Computed values

Compound, Symmetry, Case, Method, Remark, Result
gas-phase reaction Hf(CH3)2Cp2 + Si(OH)3(Si(OH)3) → Hf(Si(OH)3)(CH3)2Cp + Si(OH)3(cyclo[CHCHCHCHCH]), -, "second reactant: a molecular model of an oxygen vacancy, which is an Si-Si bond; surface modeled: silica", r2SCAN-D4//ωB97X-D3(BJ), "not checked against measurements; the saddle lies below the separated products; another of the model's groups binds in the highest saddle, which may lie too low; part of the path wasn't followed, so the barrier may be higher; a far lower saddle may exist", 298 K activation enthalpy for the singlet channel measured from the separated-reactant asymptote 115.4 kJ/mol
BP (F-43m) with Ge on 1.56% of the P sites (6.7×10²⁰ cm⁻³), -, "periodic array of neutral dopants, at the undoped r2SCAN lattice, no spin-orbit coupling", LAK on r2SCAN geometries, not checked against measurements, impurity potential seen by holes 0.33 eV from EV at a crystal momentum transfer of 0.60 Å⁻¹ (rms matrix element × V_cell) 36 eV Å³
V2AlC, P63/mmc, "La migration by the vacancy mechanism, on Al's site, paired with a vacancy of Al", optB86b-vdW on r2SCAN geometries, not checked against measurements; activation energies built on it missed their lab check, "migration barrier within the (001) plane 1.28 eV; peak energy of the highest impurity–vacancy exchange step, measured from the most strongly bound impurity–vacancy pair 1.28 eV"
amorphous gallium zinc oxide with an atomic Ga:Zn ratio of 1:1, -, "Zn atom (neighbours O at 1.93, 2.04, 2.13 and 2.45 Å; H at 1.68 Å; nearest metal Ga at 2.86 Å; 1.68 Å from the defect) at interstitial H (charge -1; as H on metal; nearest metals Zn at 1.7 Å, Ga at 1.8 Å, Zn at 3.1 Å, Zn at 3.2 Å and Ga at 3.2 Å)", HSE06 ΔSCF on r2SCAN geometries, "not checked against measurements; a learned potential made the glass; usually not the lowest form at this charge; without the cell's charged background, about 0.2 eV higher per unit of positive charge", zinc 2p core-level binding energy minus its mean value in the film without defects -0.54 eV
Si-substituted wurtzite Zn0.67Mg0.33O (cation-site fraction 2.08%) with compensating cation vacancies (cation-site fraction 2.08%), -, "stress-free, one quasi-random Zn30Mg16SiO48 cell", r²SCAN, the same calculation in r2SCAN+rVV10 missed its lab check, "ordinary component of the high-frequency dielectric tensor, E ⊥ c 3.58; ε∞ parallel to c 3.64"
hydroxylated α-cristobalite SiO2(101) with 4.9 single silanols per nm², -, "reaction O-VOCl2* + H → O-VOCl* + HCl (ligand's removal by a hydrogen atom; following O-H* + VOCl3 → O-VOCl2* + HCl; the grafted V is bonded to one O of the surface), 1.63 nm² cell", rev-vdW-DF2//r2SCAN+rVV10, not checked against measurements, "transition-state energy relative to the adsorbed state 0.00 eV; ETS relative to separated reactants -0.03 eV; energy barrier of the reverse surface reaction, from adsorbed products 1.53 eV; energetic span of the reaction path, desorption included (largest rise from any state to a later one) 0.31 eV"
Ir, Fm-3m, "randomly placed Ta atoms on Ir sites, 12.0 per 100 lattice sites", PBEsol, -, DOS at EF 0.80 states/(eV atom)
product complex of the gas-phase protolysis Sc(Me-amd)Cp2 + CH3OH → Sc(CH3O)Cp2 + HMe-amd, -, "singlet; HMe-amd: N,N'-dimethylacetamidine, Me-amd: N,N'-dimethylacetamidinate", ωB97X-D3(BJ), -, Sc–N distance (bond broken in the reaction) 2.30 Å; Mayer bond order of the Sc–N bond broken in the reaction 0.45; H–O distance (bond broken in the reaction) 1.70 Å; Mayer bond order of the H–O bond broken in the reaction 0.12; Sc-O bond distance (bond that forms during the reaction) 1.97 Å; scandium-oxygen bond order from Mayer analysis for the bond that the reaction forms 0.68
Zn2SnO4 (P4122) with Ti on 6.25% of the Zn sites (1.5×10²¹ cm⁻³), -, "periodic array of neutral dopants, site beside 6 O, at the undoped r2SCAN lattice, site symmetry 2, no spin-orbit coupling", LAK on r2SCAN geometries, the same calculation in HSE06 missed its lab check, computed change in the gap between the host-like VBM and CBM on doping 0.092 eV
a shorted capacitor of polar (Pca21) Hf0.5Zr0.5O2 (001) between Ta-ended TaN(111) electrodes, -, "8 cation planes thick, ordered alloy, rock-salt TaN strained to fit the film, abrupt single-domain model, polarization counted from cubic fluorite, with 1/2 O added and 1/2 H added for each outermost cation at its top interface, polarized away from the top interface", RPBE on r2SCAN+rVV10 geometries, the same calculation in HSE06 missed its lab check; an electrode reconstructed; a band edge may be pinned at the Fermi level, electron injection barrier at the electrode from which the polarization points away 0.21 eV; Schottky barrier for electrons ΦBn (P toward the contact) 1.61 eV; hole barrier height for polarization directed away from the interface 3.97 eV; p-type Schottky barrier with polarisation pointing towards the interface 2.58 eV
gaseous WCl5(OiPr), -, name: pentachloro(isopropoxo)tungsten, binary-encounter-Bethe (BEB) theory on G0W0 levels//ωB97X-D3(BJ), not checked against measurements, maximum total electron-impact ionization cross section 32.3 Å²; energy of the electron-impact ionisation cross-section maximum 71 eV
"near-interface V_Ga, fully strained (pseudomorphic) Al0.25Ga0.75N on GaN(0001)", -, "4.2 Å into the Al0.25Ga0.75N from interface 1, the Ga face, (0001), of GaN against Al0.25Ga0.75N", HISS, one site in one model; shallow levels aren't counted; the defect moves or rebonds away from this site; a broken-symmetry spin state, "thermodynamically stable charge state for EF at the GaN valence band maximum 4 e; q(EF = E_CBM), GaN -3 e"
Cu(100) (clean), -, "band of the umbrella of CH3 bonded to N (mixed with the antisymmetric deformation of CH3 bonded to Si; 2 modes per cell) at the reacting site after the step SiMe3(NMe2) → SiMe3* + NMe2*, 1.0 nm² cell", r2SCAN+rVV10, the product may have lower forms, band composition (share of the assigned motion) 72 %
unmodified silver (111), -, "ordered monolayer of the sulfonic acid C12H26O3S (R-SO3H → RSO3* + ½ H2, R = dodecyl), 3.97 molecules per nm², 2 per cell", r2SCAN+rVV10 on rev-vdW-DF2 geometries, this kind of calculation missed its lab check; such changes were mostly too negative, work function shift relative to the uncoated surface -0.97 eV
c-BN, -, "Cr incorporated on the B sublattice, charge +1, spin 1, about Td symmetry, nucleus: B with 4 N at 1.54 to 1.57 Å, 2.62 Å from the atom with the most spin, mean of 12 alike", PBEsol on HSE06 geometries, -, isotropic hyperfine parameter a for ¹¹B 7.74 MHz; dipolar hyperfine coupling T of ¹¹B (A∥ = a_iso + 2T) 1.59 MHz; nuclear quadrupole coupling constant of ¹¹B -0.40 MHz; Voronoi atomic spin population ρ 0.012 electrons
monoclinic HfO2(010) sandwiched between TiN(001) electrodes, -, "O atom (bonded to 1 Mg at 1.92 Å, 1 Hf at 1.95 Å and 1 Ti at 1.96 Å; bonded to the added Mg; 2.0 Å into the monoclinic HfO2(010) from the electrode's outer plane) at Mg on Hf's site (3.2 Å into the monoclinic HfO2(010) from the electrode's outer plane) in a stack", PBEsol ΔSCF on r2SCAN geometries, "atoms' shifts narrowly missed their lab check; one small model of the interface; the stack has a lower, rebuilt form; the oxide's binding energies are probably too high", "O 1s BE (vs. EF, calibrated to one measured line) 530.28 eV"
H-covered Ge(001)-2×1, -, "neutral Bi atom on Ge's site, 1.28 nm² cell", HSE06-D3(BJ)//r2SCAN+rVV10, r2SCAN+rVV10 missed its lab check; includes a rearrangement of the surface, "segregation energy from the ninth to the top atomic layer, negative if favourable -0.36 eV"
ordered Mg0.5Zn0.5Se, "P-4m2, No. 115", "Au incorporated on the Mg sublattice, an ordered alloy", HSE06, -, "shortest Au–Se separation, defect charge +1 2.52 Å; off-center distance of the Au dopant, charge state +1 0.03 Å; shortest Au–Se separation, defect charge -1 2.57 Å; off-center distance of the Au dopant, charge state -1 0.04 Å"
reaction Rh(EtCp)(cod)* + O* → Rh(cyclo[CH2CH2CHCHCH2CHCHCH])(EtCp)* + OH* on Rh(211) precovered with 7.9 O per nm², -, "1.78 nm² cell, cod: 1,5-cyclooctadiene", r2SCAN+rVV10//rev-vdW-DF2, "the same calculation in rev-vdW-DF2 missed its lab check on clean surfaces' barriers; the layer rearranges into a higher form than its reference, and a lower one may exist; the slab's lower magnetic state isn't used", E_act vs. separately adsorbed reactants 1.08 eV
decomposition of surface-bound CH3CH2OH to surface-bound CH3CHOH and H on Mo(110) with 10.7 coadsorbed CO per nm², -, 1.12 nm² cell, optB88-vdW//rev-vdW-DF2, the same calculation in rev-vdW-DF2 missed its lab check on clean surfaces' barriers, "ETS − EIS, with the adsorbed reactant as initial state 1.35 eV; energy of the activated complex relative to the reactant in the gas phase 0.88 eV"
"hydroxylated wurtzite ZnO(0001), with 5.6 bridging OH per nm²", -, "surface Zn atom (bonded to 3 O, and to O of the adsorbate; 1.3 Å below the adsorbate-free surface's top heavy atom) beside the adsorbed product of the step O-ZnEt* + OH → O-Zn(OH)* + Et (earlier: ZnEt2 binds at O-H and loses Et as C2H6), coverage 0.92 per nm²", HSE06 ΔSCF on r2SCAN+rVV10 geometries, "its lab check passed, but had no case like this; the slab has an unscreened polarization field; the slab's own field lowers the top's lines by roughly 0.2 eV against the substrate's; its calibration, in a metal, may not carry over; the product may have lower forms", "Zn 2p3/2 binding energy (referenced to the vacuum level of the adsorbate-free surface, calibrated to one measured line) 1024.52 eV"
amorphous gallium zinc oxide with an atomic Ga:Zn ratio of 1:2, -, "O atom (bonded to 2 Ga and 1 Zn; 2.80 Å from the defect) at interstitial H (charge -1; as H on metal; nearest metals Zn at 1.7 Å, Zn at 1.8 Å, Zn at 1.9 Å, Zn at 2.6 Å and Zn at 3.3 Å)", LAK on r2SCAN geometries, such values missed their lab check; a learned potential made the glass; usually not the lowest form at this charge, ¹⁷O C_Q 4.53 MHz
WSi2, "I4/mmm, No. 139", "V_Si–He complex, He next to 9 Si and 5 W", r2SCAN+rVV10 on rescaled r2SCAN geometries, not checked against measurements, "vacancy trapping energy of interstitial helium neglecting zero-point energy (positive when trapping is favorable) 3.85 eV; energy released when the vacancy captures an interstitial He atom (positive if exothermic, with r²SCAN zero-point correction) 3.90 eV"
monoclinic ZrO2, -, "O vacancy defect adjacent to Cl incorporated on the O sublattice, charge +2, spin 1/2, on the O site with 3 Zr at a mean 2.09 Å and the O site with 3 Zr at a mean 2.09 Å, about C1 symmetry, nucleus: Zr with 6 O at 2.05 to 2.27 Å, with the most spin", HSE06, "hardly checked against measurements for such a metal; much of the isotropic part may be the PAW potential's error; the isotropic part is numerically unsure by about 3 MHz; the orbital term is left out, and may be large; the isotropic part lacks core polarization", ⁹¹Zr hyperfine interaction tensor eigenvalue closest to zero -13.6 MHz; intermediate-magnitude principal value of the ⁹¹Zr hyperfine tensor -21.0 MHz; ⁹¹Zr principal hyperfine coupling constant of largest magnitude -55.3 MHz
amorphous indium zinc oxide with an atomic In:Zn ratio of 2:1, -, "H atom (of a hydroxyl; nearest O at 0.983 and 1.97 Å; its O has In at 2.25 Å (which has 6 O), In at 2.29 Å (6 O), In at 2.30 Å (6 O)) at interstitial H (charge +1; as a hydroxyl; nearest metals Zn at 2.4 Å, In at 2.5 Å, In at 2.6 Å, In at 2.7 Å and Zn at 2.8 Å)", LAK on r2SCAN geometries, "such values missed their lab check, which had only other elements; a learned potential made the glass", ²H C_Q 0.241 MHz; asymmetry ηQ of the quadrupole coupling tensor 0.09
amorphous In-Ga-Zn-O (In:Ga:Zn = 1:2:1), -, "O atom (neighbours Ga at 1.82 Å (which has 4 O), Zn at 1.95 Å (3 O), Ga at 2.07 Å (6 O); 2.59 Å from the defect) at interstitial H (charge -1; as H on metal; nearest metals Ga at 1.6 Å, Zn at 2.2 Å, Zn at 2.6 Å, Ga at 3.1 Å and Ga at 3.2 Å)", LAK ΔSCF on r2SCAN geometries, "not checked against measurements; a learned potential made the glass; usually not the lowest form at this charge; includes a lasting rearrangement of the glass; without the cell's charged background, about 0.2 eV higher per unit of positive charge", oxygen 1s core-level binding energy minus its mean value in the film without defects -0.49 eV
Mg3CdTe4, P-43m, "interstitial Si, an ordered alloy, with the pure elements as reservoirs", r2SCAN+rVV10 with HSE06 band edges, a lower state may be missing; not checked against measurements, formation energy with the Fermi level at midgap 3.27 eV; q minimizing the formation energy E_f(q) at EF = Eg/2 above the VBM 1 e
monoclinic HfO2, "P2_1/c, No. 14", "Zr incorporated on the Hf sublattice adjacent to Ta incorporated on the Hf sublattice, charge -1, spin 1, about C1 symmetry, nucleus: Hf with 7 O at 2.06 to 2.24 Å, 4.04 Å from the atom with the most spin", HSE06, hardly checked against measurements for such a metal; the isotropic part lacks core polarization, Hf-177 isotropic HFCC 4.34 MHz; dipolar ¹⁷⁷Hf hyperfine coupling constant T (A∥ = a_iso + 2T) 0.35 MHz
amorphous SiC:H with a hydrogen content of 42 at.% (simulation cell Si40C44H60), -, "reaction Si-C + HCl → Si-Cl + H-C of one molecule with one Si-C bond, at one 1.95 Å bond picked as typical, with the attacked Si bonded to 1 H and 3 C, and the leaving C to 4 Si at angles of 108°, 109° and 110° to the bond", transition-state theory on r2SCAN+rVV10, not checked against measurements; the glass is a bond-switching model; the highest of 2 saddles; a higher saddle may lie on the way; no tunnelling or back reaction, "log10(A/s⁻¹) at 25 °C (ZPE term included in A) 14.0; log10 of the rate constant in s⁻¹ from the pre-reaction complex at 400 °C -3.5; log10 of the rate in s⁻¹, normalized per bond, at the equilibrium gas loading for 1 bar and 400 °C -16.6; log10(A/s⁻¹) at 400 °C (ZPE term included in A) 13.3; log10 of the rate constant in s⁻¹ from the pre-reaction complex at 900 °C 3.4; log10 of the rate in s⁻¹, normalized per bond, at the equilibrium gas loading for 1 bar and 900 °C -7.1"
Si2H6 adsorbed on Si-terminated C54-TiSi2(111) precovered with 15.4 F per nm², -, 1.36 nm² cell, rev-vdW-DF2, the surface itself rearranges; the layer rearranges into a lower form than its reference; it may split as it lands; the layer has a lower arrangement that the search missed; may include a further rebuilding of the surface, length of the longest Si-H bond within the adsorbed species 1.50 Å; intra-adsorbate Si–Si bond length 2.35 Å
amorphous indium zinc oxide with an atomic In:Zn ratio of 5:1, -, "In atom (bonded to 5 O; 2.80 Å from the defect) at interstitial H (charge -1; as a hydroxyl; nearest metals Zn at 2.5 Å, Zn at 2.6 Å, In at 2.7 Å, In at 2.7 Å and In at 2.8 Å)", HSE06 on r2SCAN geometries, "such values missed their lab check, which had only other elements; a learned potential made the glass; it may ionize in a larger cell; metals trap two of the electrons, and in HSE06 such forms are almost never as stable as charge +1", C_Q(¹¹⁵In) -323 MHz
amorphous In-Ga-Zn oxide (In:Ga:Zn = 4:1:1), -, "O atom (of a hydroxyl; neighbours In at 2.11 Å (which has 6 O), In at 2.29 Å (6 O), In at 2.38 Å (6 O); H at 0.980 Å; 0.98 Å from the defect) at interstitial H (charge +1; as a hydroxyl; nearest metals In at 2.4 Å, In at 2.6 Å, In at 2.7 Å, Ga at 2.8 Å and Ga at 2.8 Å)", LAK with a full core hole on r2SCAN geometries, such values missed their lab check; a learned potential made the glass; includes a lasting rearrangement of the glass, shift in the O K-edge absorption threshold with respect to the same atom without the defect 2.04 eV; shift in the center of gravity of the O K-edge absorption relative to the same atom without the defect 1.11 eV